We ran HSE06 on ZnRh3 (I4/mmm, no. 139) and found that its DOS near EF (about ±0.4 eV) is 0.534 states/eV per atom.

When AuPd2Si4 (R-3m, no. 166) is calculated with LDA, the DOS near EF (about ±0.4 eV) is 0.310 states/eV per atom.